Within rev-vdW-DF2//r2SCAN+rVV10, the removal of one surface atom as SiF4(g) on F-substituted OH/Si(111) (one OH atop each outermost Si, 5.2 OH per nm² replaced) (1.15 nm² surface cell) (remark: not checked against measurements; an upper bound) is found to have an energy of removal at the most favourable site found, using surface ligands where any are needed of 4.64 eV.
The reaction GaCl3(g) → GaCl2* + Cl* (dissociative adsorption; GaCl2 goes to the In adatom and Cl to the N rest atom) at an adatom and the nearest rest atom (bare In and bare N) on clean InN(0001̄)-(2×2) surface with In adatoms (1.30 nm² surface cell) was studied in r2SCAN+rVV10, where its TS distance between the Ga and In atoms that become bonded equals 2.62 Å, its TS distance between the Cl and N atoms that become bonded equals 2.19 Å, its TS bond length of the Ga–Cl bond that is cleaved equals 2.43 Å and its lower bound on ν‡ (imaginary mode, absolute value) equals 552 cm-1.
Within ωB97M-V//r2SCAN+rVV10 with a CCSD(T) cluster correction, the etch step (*O)2SiF2 + HF(g) + NH3(g) → (*O)SiF3 + *OH + NH3(g) (HF breaking the Si-O back bond, with NH3 as the proton's relay) on α-quartz SiO2(0001) with 9.7 geminal silanols per nm² (1.44 nm² cell) (remark: not checked against measurements) is found to have a total adsorption energy of both molecules before reaction, negative if bound of -1.28 eV, a net reaction energy including product desorption, relative to the separated reactants of 0.01 eV and an energy of reaction from the isolated reactants to the adsorbed products, without desorption of -0.54 eV.
Within rev-vdW-DF2, the band of the skeletal bend at C bonded to O and Ru (mixed with the skeletal bend at Ru bonded to C and 9 Ru; 4 modes per cell) at the reacting site after the step W(CO)5* → W(CO)4* + CO* (earlier: W(CO)6 dissociates at its bond to CO) on bare Ru(0001) surface (cell area 1.0 nm²) (remark: not checked against measurements; the product may have lower forms) is found to have an infrared intensity I⊥ (per cell, field perpendicular to the surface plane) of 1.3 km/mol.
Within ωB97M-V/SMD//B3LYP-D4, oxidation of Si(SiH₃)₂F-H at its Si-H bond by H₂O₂ with added NH₃ in aqueous solution (cluster model of Si) (nonconcerted oxidation, 3 additional explicit H₂O, 1 M preformed etchant complex) (remark: this method missed its lab check) is found to have a reactant-complex free energy at 25 °C, referenced to the free reactants of 21.5 kJ/mol, a free energy of the adduct intermediate relative to the isolated reactants at 25 °C of 0.9 kJ/mol and a ΔG(separated reactants → product complex) at 25 °C of -422.1 kJ/mol.
Within rev-vdW-DF2, the band of the Zr-O stretch of OH bonded to Hf and Zr (one mode per cell) at the reacting site after the step O-HfCl3* + H2O → O-HfCl2(OH)* + HCl (earlier: HfCl4 binds at O-H and loses Cl as HCl) on (1̄11) facet of monoclinic ZrO₂ hydroxylated to 4.5 bridging OH sites per nm² (cell area 1.3 nm²) (remark: such values missed their lab check in r2SCAN+rVV10; the product may have lower forms; less sure, as it couples to atoms that were held) is found to have an ω_harm of 392 cm-1.
The etch step (*Ge)2(*GeH)Ge(OH) + HF(g) + H2O(g) → (*Ge)2GeF(OH) + *GeH2 + H2O(g) (HF breaking the Ge-Ge dimer bond, with H2O as the proton's relay) on (2×1)-reconstructed Ge(100) surface with one OH/H pair on every dimer and all OH on the same side of the row (at the Ge initially bonded to O at 1.80 Å and to Ge at 2.44, 2.45 and 2.51 Å, breaking its 2.51 Å bond, 1.28 nm² cell) was studied in transition-state theory on r2SCAN+rVV10 (remark: this method missed its lab check on barriers; a higher saddle may lie on the way), where its log10 k (k in s⁻¹, reaction from the adsorbed state, 25 °C) equals -20.9, its log10 k (k in s⁻¹, reaction from the adsorbed state, 250 °C) equals -6.0 and its log10 k (k in s⁻¹, reaction from the adsorbed state, 600 °C) equals 1.9.
Within DFT (r2SCAN), one Cl atom replacing one O atom in a-InGaZnO₄ (O position (host bonds before the defect: Ga 1.93 Å, Zn 1.95 Å, Ga 1.97 Å)) (remark: a learned potential made the glass; not checked against measurements; one site in one model) is found to have a Fermi level, counted upwards from the conduction band minimum, at which the ion takes two electrons and parts into a neutral O vacancy and a distant ion (charge +1) of 0.89 eV.
a S adatom on W(100) was studied in r2SCAN+rVV10 (remark: not checked against measurements; the program warned about an electronic state; the slab's magnetism may be an artefact), where its atomic adsorption energy with respect to the isolated atom (negative means binding) equals -6.868 eV.
Within PBEsol on HSE06 geometries, an O vacancy (charge +2; 0.5 Å into the amorphous SiO2 from the SiO2/HfO2 interface nearest the channel's upper face; nearest its centre are O at 1.5 Å, Si at 1.9 Å and O at 1.9 Å) in a stack of HfO2/SiO2 on Si(001) (remark: atoms' shifts narrowly missed their lab check; one small model of the interface; includes a wider rearrangement of the stack; the defect has rebonded away from its first site) is found to have a change in initial-state O 1s binding energy caused by the defect at one atom 3.3 Å from its centre of 0.33 eV, a change in initial-state Si 2p binding energy caused by the defect at one atom 3.4 Å from its centre of 0.65 eV, a defect-induced initial-state O 1s binding-energy shift for one atom 3.6 Å from the defect center (lower-valued of 2 site types at that distance) of 0.37 eV, an initial-state contribution to the defect-induced O 1s binding-energy shift ΔEB of an individual atom 3.6 Å from the defect center (algebraically higher of 2 distinct shifts at that distance) of 0.57 eV and a change in initial-state Si 2p binding energy caused by the defect at one atom 3.6 Å from its centre of 0.18 eV.
the surface reaction CH₄* → CH₃* + H* over Si-terminated NbSi₂(101̄2) with a preadsorbed CH₃ density of 7.8 per nm² (surface cell area 1.53 nm²) was studied in rev-vdW-DF2 (remark: the surface itself rearranges; may include a further rebuilding of the surface), where its stretched C-H bond length in the TS geometry (bond breaking) equals 1.70 Å, its absolute value of the transition-state imaginary frequency, frozen slab equals 338 cm-1, its net Bader charge of the adsorbate at the transition state equals -0.72 e and its zero-point vibrational energy correction to the forward reaction barrier equals -0.10 eV.
Within DFT (r2SCAN), an excess Y atom in non-crystalline Ta₅₀N₃₂O₁₈ (initial guess: largest voids, structure relaxed, mean across sites) (remark: a learned potential made the glass) is found to have a Bader charge of Y at the saddle point of the lowest-barrier hop of 2.01 e, a V_Bader(Y) at the lowest-barrier saddle point of 13.4 Å³, an Y magmom at the transition state of the easiest hop of 0 μ_B and a nearest-neighbor distance of Y at the saddle point of the lowest-barrier hop of 2.15 Å.